[RPBE//r2SCAN+rVV10] Cl/W(110) with 10.6 Cl atoms nm⁻² adsorbed on the originally clean surface, reaction 1/2 Cl2(g) → Cl(surface), 0.85 nm² cell (remark: r2SCAN+rVV10 missed its lab check): average ΔE of reaction over the coverage range from zero to the present coverage = -1.85 eV, average reaction energy from 7.1 per nm² to this coverage = -1.21 eV
[CCSD(T)//ωB97X-D3(BJ)] gas-phase dissociative ionization e⁻ + OtBu → Me2CO + CH3⁺ + 2 e⁻, parent molecule: tert-butoxyl radical (remark: not checked against measurements): thermochemical threshold at 0 K = 9.88 eV
[PBEsol on r2SCAN+rVV10 geometries] freestanding (100)-oriented monoclinic Hf0.5Zr0.5O2 (P21/c) thin film with a thickness of 6 cation layers, Hf and Zr in alternate planes, with 2 × (O replaced by NH) on each face per 27 Å² cell (remark: not checked against measurements): surface energy per unit area (mean of both faces, relative to the crystal and free NH3 and H2O at 0 K) = 2.58 J/m^2, ΔE vs. bulk m-phase (P21/c) and free NH3 and H2O at 0 K = 738.0 meV per cation, reaction energy relative to the bare film per O replaced by NH, with NH3 consumed and H2O released (negative if favorable) = 0.761 eV
[r2SCAN+rVV10] t-Hf0.5Zr0.5O2 (space group P42/nmc) with 3.12% Ge on cation sites and 3.12% uncompensated V_O per O site, stress-free, one quasi-random Zr16Hf15GeO62 cell: mean Born charge of germanium = 1.32 e, mean Born charge of hafnium = 5.34 e, mean Born charge of zirconium = 5.45 e, mean Born charge of oxygen = -2.72 e